Within M06-SX, C6H8N2O4 [P2_1/c] is found to have a calculated minimum direct band gap of 5.120 eV. KSc2NbO6 [C2/m] was studied in MS2, where its calculated minimum direct band gap equals 3.627 eV.